Simulation summary

* α-cristobalite SiO<sub>2</sub>(101) at a hydroxyl coverage of 4.9 nm⁻² (one OH per silanol Si), reaction In-O-H* + ZrCl4 → In-O-ZrCl3* + HCl (next cycle's ligand exchange; following O-H* + InMe3 → O-InMe2* + CH4 and then O-InMe2* + H2O → O-InMe(OH)* + CH4 and then O-InMe(OH)* + H2O → O-In(OH)2* + CH4; the grafted In is bonded to one O and one OH of the surface), 1.63 nm² surface cell: r²SCAN+rVV10 (remark: the starting surface has a lower form) post-reaction bond distance R(Zr-O) of the newly formed bond 1.89 Å